Simulation summary

When Ag2AsSe2S in Cmc2_1 is calculated with r2SCAN+rVV10, the resistivity times mean free path along worst axis is 163 ×10⁻¹⁶ Ω m². We ran r2SCAN on Y2Co2Ru in C2/c and found that its net moment is 0.56 μB per atom. When Cr4InGeC2 in P-6m2 is calculated with r2SCAN, the nearest neighbours (Cr–C) is 2.02 Å, the nearest neighbours (Cr–Ge) is 2.66 Å and the nearest neighbours (Cr–In) is 2.91 Å. We ran r2SCAN on Na2TiO2S in C2/c and found that its energy above hull is 25 meV/atom, its cohesive energy is 4.87 eV/atom and its density is 2.56 g/cm³.